We ran DFT-r2SCAN on Au7CuIn2Sb2 (C2/m) and found that its density of states within about 0.4 eV of the Fermi level is 0.390 states/eV per atom.